{"formula": "Nb4CrS4", "sg": "I4/m", "xc": "HSE06 hybrid DFT", "computed band-gap energy [eV]": 0.00}
{"formula": "Sc5Mg12Al", "sg": "P31m", "xc": "r2SCAN meta-GGA", "modulus of rigidity [GPa]": 21, "Young's modulus of elasticity [GPa]": 55}